Calculated properties

TaW3Mo4 in Pmmm, Re substituting for Mo (next to 8 W), 1 in 16; r²SCAN; substitution energy: -0.14 eV
LaN₂OTa in Pmc2₁, Lu-on-La substitution (8-fold site), 1 out of 8; rMS-RPBEl (remark: doubtful: it includes the strain energy of another functional's geometry); substitution energy: 0.66 eV
CMo₂N₃Nb₂ in P2/m, P-on-N substitution (site 2 of 3), 1 out of 12; HSE; substitution energy: 3.62 eV
SrTl₂O₂ (strontium thallium oxide) in R3̄m, Pb-on-Tl substitution, 1 out of 14; r2SCAN+rVV10; substitution energy: 0.59 eV
pyrite-type lead dioxide, Co-on-Pb substitution, 1 out of 8; HSE (remark: doubtful: it includes the strain energy of another functional's geometry); substitution energy: 1.67 eV
intermetallic WMo₂Al₈ in C2/m, Ga-on-Al substitution (next to 8 Al, 3 Mo and 1 W), 1 out of 24; r2SCAN+SOC; substitution energy: 0.29 eV
Pb3O4 in Pbam, P substituting for O (3-fold site), 1 in 16; r2SCAN+rVV10 (remark: doubtful: it includes the strain energy of another functional's geometry); substitution energy: 4.39 eV
GaNTi₂ MAX phase, Hf-on-Ti substitution, 1 out of 16; PET-OMat-S (machine-learned potential); substitution energy: 0.28 eV
tellurium trioxide in R3̄c, Ti-on-Te substitution, 1 out of 8; HSE (remark: doubtful: it includes the strain energy of another functional's geometry); substitution energy: -2.06 eV
Ba₃Cs₂Cu₂S₁₀Sb₂ in P1̄, Ge-on-Sb substitution, 1 out of 4; HSE (remark: doubtful: it includes the strain energy of another functional's geometry); substitution energy: 0.72 eV
intermetallic Ta₃Nb₄ in I4/mmm, W-on-Ta substitution (site 1 of 2), 1 out of 15; GGA-PBEsol; substitution energy: -0.09 eV
intermetallic Ti₄WRu₃ in P4/mmm, Ta-on-Ti substitution (8-fold site), 1 out of 16; PET-OMat-S (machine-learned potential); substitution energy: 0.42 eV
D024 TiPt3 in P63/mmc, Zn substituting for Pt (site 2 of 2), 1 in 24; HSE (remark: doubtful: it includes the strain energy of another functional's geometry); substitution energy: 0.56 eV
yttrium disilicate in P2₁/m, Ta-on-Y substitution, 1 out of 8; optB88-vdW (remark: doubtful: it includes the strain energy of another functional's geometry); substitution energy: 6.44 eV
Bi₃S₄Sb₃Te₅ in P1, Si-on-Bi substitution (next to 3 S and 3 Te), 1 out of 6; PET-OMat-S+D3(BJ) (machine-learned potential); substitution energy: 0.31 eV
Rb₂NbCl₆ (rubidium niobium chloride) in Fm3̄m, I-on-Cl substitution, 1 out of 24; MS-B86bl (remark: doubtful: it includes the strain energy of another functional's geometry); substitution energy: 1.03 eV
Zr₆In₂N (zirconium indium nitride) in Fm3̄m, P-on-N substitution, 1 out of 4; MACE-MPA-0 (machine-learned potential); substitution energy: 1.57 eV
LaPt₂PdSi₂ (lanthanum platinum palladium silicide) in C2/m, Au-on-Pt substitution, 1 out of 8; GGA-PBEsol; substitution energy: 1.24 eV
CsLaTe₂ (cesium lanthanum telluride) in R3̄m, Bi-on-Te substitution, 1 out of 14; LDA (remark: doubtful: it includes the strain energy of another functional's geometry); substitution energy: 2.60 eV
Nb4VC2N3 in P3m1, Fe substituting for V, 1 in 4; MACE-MPA-0 (machine-learned potential); substitution energy: 1.41 eV
stannite Cu₂GeTe₄Zn, Ta-on-Zn substitution, 1 out of 4; SCAN+rVV10 (remark: doubtful: it includes the strain energy of another functional's geometry); substitution energy: 2.06 eV
Cr2Rh in Fd-3m, Mn substituting for Cr, 1 in 16; BLYP (remark: doubtful: it includes the strain energy of another functional's geometry); substitution energy: -0.01 eV
SrNiSi₂ (strontium nickel silicide) in R3̄m, As-on-Si substitution, 1 out of 16; HSE; substitution energy: -0.22 eV
AuGeAs2 in I-42d, Ga substituting for Au, 1 in 8; r²SCAN; substitution energy: -1.11 eV